1. amorphous In-Ga-Zn oxide (In:Ga:Zn = 3:1:2), metal with the most spin at interstitial H (charge 0; with a neutral H atom or a hole on O): DFT-r2SCAN (remark: a learned potential made the glass; the isotropic part lacks core polarization; such forms are almost never the stable ones; most sites ionize in HSE06) isotropic ⁶⁷Zn hyperfine coupling (mean over 8 sites where that is Zn) -37.0 MHz, isotropic ⁶⁷Zn hyperfine coupling (lowest of 8 sites where that is Zn) -68.0 MHz, isotropic ⁶⁷Zn hyperfine coupling (highest of 8 sites where that is Zn) -2.0 MHz, scatter (1σ) of the isotropic ⁶⁷Zn hyperfine coupling (over 8 sites where that is Zn) 21 MHz
2. the gas-phase dissociative electron attachment e⁻ + Si(SiH3)Cl → Si(SiH3)⁻ + Cl: ωB97M-V//ωB97X-D3(BJ) (remark: not checked against measurements) thermochemical threshold energy at 0 K 2.75 eV
3. clean Ag(100) surface after uptake of 0.8 Cl atoms/nm², 1.33 nm² slab cell: r2SCAN+rVV10 mean Bader charge (added Cl bonded to 4 Ag) -0.58 e, mean Cl-Ag bond length (added Cl bonded to 4 Ag) 2.736 Å
4. cubic OsAl (space group Pm-3m), Cl_{i}, in equilibrium with Cl2 at 1 bar, compound phases excluded: RPBE on rescaled r2SCAN geometries (remark: not checked against measurements) log10 of the solubility in Cl atoms per host atom (100 °C) -88.8, log10 of the solubility in Cl atoms per host atom (400 °C) -51.4, log10 of the solubility in Cl atoms per host atom (800 °C) -34.0
5. gaseous Hf(OMe)4(NHMe2)⁺, doublet, in loosely held pieces, cation of: (dimethylamine)tetramethoxohafnium: ωB97X-D3(BJ) (remark: DFT may falsely share the charge between the ion's pieces) shortest Hf-O distance 1.906 Å, Hf-N distance 3.643 Å
6. hydrolytic Si–N bond scission by H3O⁺ in aqueous acid for silicon oxynitride modeled as the Si(OSiH3)2(NH2)-NHSiH3 cluster, 3 added explicit waters, c(etchant) = 1 mol/L, along the associative path: ωB97M-V/SMD//B3LYP-D4 (remark: this method missed its lab check) Gibbs energy of the fourth transition state relative to the separated reactants (Si-N breaks, 25 °C) -12.0 kJ/mol, Gibbs energy of the product complex relative to the separated reactants (25 °C) -46.5 kJ/mol
7. a-InGaZnO4 (low density, 5.53 g/cc), Ga atom (bonded to 4 O; 3.93 Å from the defect) at interstitial H (charge +1; as a hydroxyl; nearest metals Zn at 2.4 Å, Ga at 2.6 Å, Ga at 2.6 Å, In at 3.1 Å and Zn at 3.2 Å): LAK on r2SCAN geometries (remark: such values missed their lab check; a learned potential made the glass) quadrupole coupling C_Q of ⁷¹Ga -16.0 MHz
8. gas-phase reaction SnMe3F → SnMe2F + Me: a collision-limit estimate on r2SCAN-D4//PBE0-D3(BJ) (remark: not checked against measurements) log10 of an upper bound on the high-pressure rate constant in s⁻¹ (200 °C) -10.5, log10 of an upper bound on the high-pressure rate constant in s⁻¹ (300 °C) -5.4, log10 of an upper bound on the high-pressure rate constant in s⁻¹ (400 °C) -1.8
9. conversion of adsorbed C2H4 and adsorbed oxygen into adsorbed CH2CH and adsorbed OH on W(110): harmonic transition-state theory on optB88-vdW//rev-vdW-DF2 (remark: the same calculation in rev-vdW-DF2 missed its lab check on barriers) log10 of the forward rate constant in s⁻¹ (200 °C, per site at unit coverages) -1.5, log10 of the forward rate constant in s⁻¹ (300 °C, per site at unit coverages) 1.1, log10 of the forward rate constant in s⁻¹ (400 °C, per site at unit coverages) 3.0, log10 of the backward rate constant in s⁻¹ (300 °C, per site at unit coverages) 6.7
10. the gas-phase dissociation TiPhCl3 → TiPhCl2 + Cl: ωB97M-V//ωB97X-D3(BJ) (remark: not checked against measurements) bond dissociation energy at 0 K 3.97 eV
11. bare Ru(0001) surface, full inhibitor layer of bis(dimethylamino)dimethylsilane (bound by SiMe2(NMe2)2 → SiC6H17N2* + ½ H2), surface cell area 1.57 nm², 1.9 molecules nm⁻²: rev-vdW-DF2//r2SCAN+rVV10 (remark: r2SCAN+rVV10 missed its lab check on layers' densities and losses) mean reaction energy per molecule -1.12 eV, reaction energy of putting back the most weakly held molecule -0.57 eV
12. acetylacetone (enol) adsorbed on β-Si3N4(0001) with 6.0 F and 6.0 NH per nm², coverage 0.67 per nm², intact: r2SCAN+rVV10 shortest nonbonded distance from adsorbate H to surface F 2.23 Å, largest change in O-H bond length on adsorption -0.023 Å
13. the intrinsic stacking fault on (111) in a random zinc-blende Ga0.75Al0.25Sb alloy, without segregation: DFT-r2SCAN expansion normal to the fault 0.034 Å
14. nitrided SiO2 layer on (001)-oriented Si, Si dangling bond (backed by three Si) (charge 0; spin moment 1 μB; 1.4 Å into the Si from the interface; nearest its centre are Si at 0.0 Å, Si at 2.3 Å and Si at 2.3 Å) in a stack: PBEsol on HSE06 geometries (remark: atoms' shifts narrowly missed their lab check; one small model of the interface) initial-state Si 2p binding-energy shift caused by the defect (mean over 3 atoms 3.8 Å from the defect's centre) 0.00 eV, initial-state Si 2p binding-energy shift caused by the defect (one atom 3.9 Å from the defect's centre) 0.01 eV, initial-state O 1s binding-energy shift caused by the defect (mean over 2 atoms 4.0 Å from the defect's centre) -0.01 eV, initial-state Si 2p binding-energy shift caused by the defect (one atom 4.0 Å from the defect's centre) 0.00 eV, initial-state Si 2p binding-energy shift caused by the defect (mean over 2 atoms 4.1 Å from the defect's centre) 0.00 eV
15. P42/nmc tetragonal ZrO2, La on 18.8% of cation sites, compensating O vacancies on 4.69% of O sites, unstressed, disorder represented by a single Zr26La6O61 quasirandom cell: DFT-PBEsol (remark: the same calculation in r2SCAN+rVV10 missed its lab check; the tetragonal cell is distorted, and is tetragonal only on average; nearer to cubic than to tetragonal) mean static permittivity (at fixed strain) 33.6, lowest principal static permittivity (at fixed strain) 29.4, middle principal static permittivity (at fixed strain) 31.4, highest principal static permittivity (at fixed strain) 40.0
16. cleavage of the Ru(CO)3–PH3 bond in gas-phase Ru(CO)3(PH3): PBE0-D3(BJ)//ωB97X-D3(BJ) (remark: not checked against measurements) bond dissociation energy at 0 K 1.62 eV
17. amorphous In-Zn mixed oxide with a molar In-to-Zn ratio of 1:3, H atom (neighbours Zn at 1.65 Å (which has 3 O); nearest O at 2.73 and 2.78 Å) at an O vacancy holding one H (charge 0; as H on metal; the missing O was bonded to 2 In and 2 Zn; nearest metals Zn at 2.0 Å, In at 2.1 Å, In at 2.4 Å, Zn at 3.0 Å and Zn at 3.1 Å): HSE06 on r2SCAN geometries (remark: a learned potential made the glass; this form is never the stable one in HSE06) net s spin on the atom (in its PAW sphere) 0.027 electrons
18. Ru/Ir(110) (single adatom): DFT-PBEsol (remark: functionals disagree on its spin) distance to the nearest Ir atom (at the easiest hop's saddle) 2.38 Å, height above the clean surface's outermost atom (at the easiest hop's saddle) 1.23 Å, Bader charge (at the easiest hop's saddle) 0.22 e, magnitude of its Hirshfeld spin moment (at the easiest hop's saddle) 0.00 μB
19. a free-standing (-101) film of 12 cation layers cut from monoclinic (P21/c) HfO2, bare: one-shot HSE06 on r2SCAN+rVV10 orbitals and geometries (remark: this method missed its lab check; the k-mesh can miss a band edge) ionisation energy (from the bulk band edge, mean of both faces) 7.73 eV
20. an adatom of Ti on free-standing monolayer phosphorene: rev-vdW-DF2 most stable charge with Fermi level in mid gap 0.00 e
21. a-SiO2 slab carrying 1.4 free OH per nm² of surface, etch step (*O)SiF3 + HF(g) → *OH + SiF4(g) (HF breaking the last Si-O back bond; once the site has reacted with 2 HF), Si site, reactant r(Si-F) = 1.56, 1.57, 1.58 Å and r(Si-O) = 1.59 Å, rupture of the 1.59 Å bond, A_cell = 1.45 nm²: transition-state theory on r2SCAN+rVV10 (remark: this method missed its lab check on barriers; one patch of a glass that a learned potential made; one site of one small amorphous model; the surface is metastable, as it has a lower form) log10 of the rate of crossing the barrier in s⁻¹ (from the gas at 1 Torr, per free site, 25 °C) -6.2, log10 of the rate of crossing the barrier in s⁻¹ (from the gas at 1 Torr, per free site, 250 °C) -2.5, log10 of the rate of crossing the barrier in s⁻¹ (from the gas at 1 Torr, per free site, 600 °C) -0.4, log10 of the rate constant of crossing the barrier in s⁻¹ (from the adsorbed state, 25 °C) -4.6, log10 of the rate constant of crossing the barrier in s⁻¹ (from the adsorbed state, 250 °C) 3.0, log10 of the rate constant of crossing the barrier in s⁻¹ (from the adsorbed state, 600 °C) 7.1
22. solid Cd(Me)2, P21/c phase, molecular solid, 4 formula units in each primitive cell: rev-vdW-DF2 (remark: this method missed its lab check on differences between like compounds) change in zero-point energy on sublimation -2.7 kJ/mol
23. a-InGaZnO (In:Ga:Zn = 4:2:3), O atom (neighbours Ga at 1.87 Å (which has 4 O), Ga at 1.90 Å (4 O), Zn at 2.10 Å (4 O), In at 2.38 Å (5 O); 2.35 Å from the defect) at interstitial H (charge -1; as H on metal; nearest metals In at 1.9 Å, In at 1.9 Å, Ga at 2.8 Å, Ga at 2.9 Å and In at 3.2 Å): HSE06 on r2SCAN geometries (remark: such values missed their lab check; a learned potential made the glass; usually not the lowest form at this charge) quadrupole coupling C_Q of ¹⁷O -4.25 MHz, field-gradient asymmetry η 0.69
24. amorphous In-Zn oxide (In:Zn = 1:5), Zn atom (bonded to 5 O at 1.98 to 2.21 Å), defect-free, quenched sample 1: LAK on r2SCAN geometries (remark: such values missed their lab check; a learned potential made the glass; the sign means little, as η is near 1) quadrupole coupling C_Q of ⁶⁷Zn -20.9 MHz
25. hexagonal Ti2AlC (space group P6_3/mmc), Co_{i}: DFT-r2SCAN Bader charge of Co -2.72 e, magnetic moment of Co 1.24 μB, relaxation volume 7.5 Å³, shortest Co-Al distance 2.24 Å, shortest Co-Ti distance 2.60 Å
26. amorphous In-Ga-Zn oxide (In:Ga:Zn = 1:3:2), Ga atom (with a share of the trapped electrons; neighbours O at 1.89, 1.90 and 1.99 Å; nearest metal Ga at 2.45 Å; 3.46 Å from the defect) at interstitial H (charge -1; as a hydroxyl; nearest metals Ga at 2.4 Å, Zn at 2.7 Å, Ga at 2.9 Å, In at 3.1 Å and In at 3.2 Å): DFT-r2SCAN (remark: not checked against measurements; a learned potential made the glass; metals trap two of the electrons, and in HSE06 such forms are almost never as stable as charge +1; includes a lasting rearrangement of the glass; without the cell's charged background, about 0.2 eV higher per unit of positive charge; with the core hole its sign may differ) initial-state Ga 1s binding-energy shift (relative to its element's mean in the defect-free film) 0.26 eV, initial-state Ga 1s binding-energy shift (relative to the same atom without the defect) 0.07 eV
27. solid W(C20H30Si)H2 (C20H30Si has SMILES Cc1c(C)c(C)[c-]([Si](C)(C)[c-]2c(C)c(C)c(C)c2C)c1C), molecular crystal, space group P-1, 4 formula units per primitive cell: r2SCAN-D4//rev-vdW-DF2 (remark: the same calculation in rev-vdW-DF2 missed its lab check on differences between like compounds) static sublimation energy (no vibrations) 117.4 kJ/mol, sublimation enthalpy at 298 K (estimated as the static energy minus 2RT) 112.4 kJ/mol, D4 dispersion part of the static sublimation energy 82.2 kJ/mol
28. an O vacancy with added N near the interface of amorphous Al2O3 on amorphous InGa3Zn2O8, 0.4 Å into the amorphous Al2O3 from interface 2: HISS (remark: one site in one model; includes a wider rearrangement of the stack; not checked against measurements) binding energy (positive if bound) relative to a free N atom (charge +1 before and after) 5.86 eV
29. orthorhombic NiSi (space group Pnma), O hopping between interstitial positions, path: the lowest for long-range travel along one line: DFT-PBEsol (remark: not checked against measurements) migration barrier 0.34 eV
30. gas-phase reaction GaCl2(OiPr) → GaHCl2 + Me2CO: r2SCAN-D4//PBE0-D3(BJ) (remark: not checked against measurements) activation enthalpy at 298 K (one step) 102.4 kJ/mol
31. diamond cubic Si (space group Fd-3m), B on Si's site next to interstitial C, in its lowest form at each charge: DD-r2SCAN lowest principal value of the elastic dipole (positive if it expands the crystal) (charge 0) -8.0 eV, middle principal value of the elastic dipole (positive if it expands the crystal) (charge 0) -3.2 eV, highest principal value of the elastic dipole (positive if it expands the crystal) (charge 0) 7.5 eV
32. amorphous In-Zn mixed oxide with a molar In-to-Zn ratio of 5:1, O atom (bonded to 3 In and 1 Zn; to 3 In without the defect; 2.46 Å from the defect) at interstitial H (charge -1; as H on metal; nearest metals In at 2.0 Å, In at 2.0 Å, In at 2.7 Å, In at 3.1 Å and In at 3.2 Å): HSE06 on r2SCAN geometries (remark: such values missed their lab check; a learned potential made the glass; usually not the lowest form at this charge; includes a lasting rearrangement of the glass) quadrupole coupling C_Q of ¹⁷O -2.66 MHz